Calculated properties

Within SevenNet-0 (machine-learned potential), the neutral vacancy (VC) in carbon in Fd-3m, cubic (54-atom simulation cell, with respect to the elemental phases) is found to have an energy of formation of 5.4 eV. When C (graphite, P63/mmc) is measured, the vacancy formation energy is 7 eV.

Within r²SCAN, a neutral indium-site vacancy (VIn) in AlInO3 in R3c, rhombohedral (supercell size: 40 atoms) is found to have a total magnetic moment per cell of 3 Bohr magnetons and a maximum spin magnetic moment on a single atom of 0.608 Bohr magnetons.

PtTe (10-10) in P6_3/mmc, hexagonal (t_film = 7.3 Å) was studied in GGA-PBEsol, where its calculated band-gap energy equals 0.0 eV. Experiment gives bulk PtTe (orthorhombic) a band gap of 0 eV (a metal, no gap).

Within GGA-PBE, Sn3Si4Ge in R3 is found to have a V/N of 23 Å^3/atom.

Within GGA-PBEsol, the (001) surface of rock-salt SnTe in Fm-3m (6.3 Å film) is found to have an ionization potential (IP) of 3.9 eV.

A sheet of Mo3Se5Te in Cm (1 layer) was studied in r²SCAN+D3(BJ), where its heat of formation equals -0.6 eV atom⁻¹.

Hf2TaNbC4 (110) in P4/mmm, tetragonal (t_film = 6.8 Å) was studied in GGA-PBE, where its specific surface energy equals 1.5 J/m2.

Within PET-OMAD-S (machine-learned potential), a zirconium-on-niobium substitution (ZrNb) in ordered Ta0.5Nb0.5N in P-6m2, hexagonal (substituted fraction x = 1/9) is found to have a ΔE_sub of -0.7 eV.

Within LDA, a 2D slab of Sn3SSe5 in R3, rhombohedral (1L) (remark: doubtful) is found to have a conduction band minimum below the vacuum level of 5.3 eV.

θ-Al2O3 in C2/m was studied in GGA-PBE, where its calculated maximum bandgap in the neighbourhood of the Fermi energy equals 4.427 eV and its calculated HOMO-LUMO gap equals 4.427 eV. Experiment gives it a band gap of 7.4 eV (θ).

Within GGA-PBE, RbNiFeAs2 (100) in I-4m2, tetragonal (t_film = 7.6 Å) (remark: doubtful) is found to have a calculated band-gap energy of 0.0 eV.

Within GGA-PBEsol, MgLiBi (110) in F-43m, cubic (t_film = 11.4 Å) is found to have an average nearest-neighbor distance of 2.789 Å, a z_max − z_min of the slab's atomic positions of 11.16 Å and a shortest interatomic distance of 2.740 Å.

Within GGA-PBEsol, Fe4RhCo3 in P4/mmm, tetragonal is found to have an a-axis length of 4.013 Å and a lattice parameter c of 5.729 Å.

Al2MnCu (110) in P4/mmm, tetragonal (t_film = 6.0 Å) was studied in GGA-PBEsol, where its density of states within about 0.2 eV of the Fermi energy equals 0.527 states/eV per atom, its spin polarization near EF equals -46.08 % and its maximum spin magnetic moment on a single atom equals 3.056 Bohr magnetons.

Within SevenNet-0 (machine-learned potential), a gallium-on-mercury substitution (GaHg) (site 2 of 3) in Cd3Hg3S5Se in P3m1, trigonal (substituted fraction x = 1/9) is found to have a ΔE_sub of -1.3 eV.

Within WC, rutile vanadium dioxide (100) (t_film = 11.3 Å) is found to have a WF of 5.8 eV. Experiment gives VO2 (P21/c) a work function of 4.81 eV.

Within GGA-PBE, AuCuSn2 in P-3m1 (remark: doubtful: it includes the strain energy of another functional's geometry) is found to have a heat of formation of -0.1 eV atom⁻¹.

Hg substituting for Cu in CaCuP in P63/mmc (1 in 8) was studied in r²SCAN, where its ΔE_sub equals 1.6 eV.

Within PET-OMat-S+D3(BJ) (machine-learned potential), Hg2ZnS2Se in P3m1 is found to have a V/N of 25 Å^3/atom.

The (110) surface of Co in Fm-3m (5.0 Å film) was studied in GGA-PBE, where its average nearest-neighbor distance equals 2.397 Å, its z_max − z_min of the slab's atomic positions equals 3.457 Å and its shortest interatomic distance equals 2.397 Å.

LiSbSe2 (010) in Cm, monoclinic (t_film = 11.4 Å) was studied in r²SCAN, where its calculated min. direct gap equals 0.831 eV.

Within SevenNet-0 (machine-learned potential), Cs4GaB3Se12 in P1, triclinic is found to have a Hill shear modulus of 3.37 GPa, an E_Hill of 9.04 GPa, a max. Γ phonon freq. (computed cell) of 524.9 1/cm, an excess enthalpy over a mechanical mixture of P21/c CsBSe3 and P21/c CsGaSe3 of 3.699 meV atom⁻¹, a ν_VRH of 0.342 and a longitudinal wave velocity of the polycrystalline aggregate of 1.858 km/s.

Zr4SiN3 in P2/m was studied in r²SCAN, where its density of states within about 0.4 eV of the Fermi energy equals 0.393 states/eV per atom.

Within GGA-PBE, NaCl-type sodium hydride is found to have a compression modulus of 24 GPa. Measurements on it find a bulk modulus of 19 GPa (NaCl).